Calculated properties

crystal & symmetry & theory & average volume per atom [Å³/atom] \\
\hline
Er5CoSb2 & Pnma & r²SCAN+rVV10 & 25.0 \\
Hf$_3$Co$_2$RhAl$_3$ & P-62m & r²SCAN & 15.9 \\